With HSE06, we obtain for hydrogen at an interstitial site near the junction of monoclinic-phase HfO2(001) and amorphous SiO2 (depth of 3.2 Å in amorphous SiO2 from interface 2, 1 O neighbor(s) in charge state +1, 1 Si neighbor(s) in charge state -1) (remark: one site in one model; its depth differs with its charge; this method missed its lab check) a thermodynamic transition level ε(+1/-1) referenced to the valence band maximum of monoclinic HfO2 of 4.68 eV, an energy of the monoclinic HfO2 CBM above the (+1/-1) defect transition level of 1.00 eV, a defect level (+1/-1) above E_V of a-SiO2 of 5.29 eV and a separation between the amorphous SiO2 conduction-band edge and the +1/-1 trap level, E_C − E_t of 2.18 eV.